DFT results

crystal; symmetry; theory; bulk modulus [GPa]
Cd3ZnS2Te2; R3m; Stillinger-Weber (force field); 54